| formula | case | functional | remark | Fermi-referenced W 4f7/2 XPS binding energy calibrated to a single measured peak [eV] | binding energy offset of the tungsten 4f7/2 photoemission peak from the substrate's own peak [eV] |
|---|---|---|---|---|---|
| uncovered (110) face of tungsten | surface W atom (bonded to 10 W, and to C of the adsorbate; level with the adsorbate-free surface's top heavy atom; one of 2 alike) beside the adsorbed product of the step AlMe3 → AlMe2* + Me*, adsorbate coverage of 0.88 per nm² | PBEsol ΔSCF on r²SCAN+rVV10 geometries | its lab check passed, but had no case like this; the product may have lower forms | 31.22 | -0.17 |